Computed values

We ran DFT-HSE06 on AgHg2GaS4 [I-42m] and found that its ε_s is 14.1.
We ran r²SCAN+rVV10 on orthorhombic barium yttrium indium telluride Ba2YInTe5 [Cmc21] and found that its G-modulus is 18 GPa and its modulus of elasticity is 46 GPa.